First-principles data

According to LDA, orthorhombic TiAlNb₅Ru₇ (Amm2) (remark: doubtful: the average over energy may be far from the value at the Fermi level itself, and can even change the other way) has a N(E) within ~0.4 eV of EF of 0.751 states/eV per atom.

According to PW91, monoclinic Ta₃Si₃C₅ (Cm) has a N(E) within ~0.4 eV of EF of 0.185 states/eV per atom.